Computed values

- Sn3O5Te in P2/m: r2SCAN+rVV10 ρ_calc 6.56 g/cm³, decomposition energy (negative if stable) 45 meV/atom, cohesive energy per atom 4.63 eV atom⁻¹, Fermi-level density of states 0.07 per eV per atom
- GaAuSiO₅ in #14: r2SCAN+rVV10 ρ_calc 6.70 g/cm³, decomposition energy (negative if stable) 56 meV/atom, cohesive energy per atom 5.05 eV atom⁻¹
- TiMo2In in P4/nmm: r2SCAN ρ_calc 8.64 g/cm³, decomposition energy (negative if stable) 117 meV/atom, cohesive energy per atom 4.65 eV atom⁻¹, Fermi-level density of states 0.76 per eV per atom
- Ru₂CaSe₅ in #31, spin polarisation off: r2SCAN ρ_calc 6.53 g/cm³, cohesive energy per atom 4.31 eV atom⁻¹
- ZrPbS₃ in #62: r2SCAN ρ_calc 5.32 g/cm³, decomposition energy (negative if stable) -17 meV/atom, cohesive energy per atom 4.83 eV atom⁻¹
- MoNbZrN₅ in #62: r2SCAN ρ_calc 5.66 g/cm³, decomposition energy (negative if stable) 62 meV/atom, cohesive energy per atom 6.20 eV atom⁻¹
- Mo₂B₂O₉ in #14: r2SCAN ρ_calc 3.60 g/cm³, cohesive energy per atom 6.01 eV atom⁻¹
- Mn₄HTe₂Br₃ in #4: r2SCAN+rVV10 ρ_calc 4.55 g/cm³, decomposition energy (negative if stable) 88 meV/atom, cohesive energy per atom 3.26 eV atom⁻¹
- Ba3Co3Fe2O12 in Ia-3d: r2SCAN+U ρ_calc 5.40 g/cm³, decomposition energy (negative if stable) 136 meV/atom
- InSb in #51: r2SCAN+rVV10 ρ_calc 5.50 g/cm³, decomposition energy (negative if stable) 243 meV/atom, cohesive energy per atom 2.68 eV atom⁻¹, Fermi-level density of states 0.15 per eV per atom [lab value: InSb (F-43m): cohesive energy = 523 kJ/mol; InSb (cubic, F-43m): density = 5.775 g/cm³ (300 K)]
- Sn₃InSb in #74: r2SCAN+rVV10 ρ_calc 5.59 g/cm³, decomposition energy (negative if stable) 72 meV/atom, cohesive energy per atom 3.18 eV atom⁻¹, Fermi-level density of states 0.12 per eV per atom
- pre-perovskite TiPbO₃: r2SCAN+rVV10 ρ_calc 6.98 g/cm³, decomposition energy (negative if stable) 21 meV/atom, cohesive energy per atom 5.89 eV atom⁻¹ [lab value: TiPbO3 (P4mm): density = 7.9 g/cm³ (single crystal)]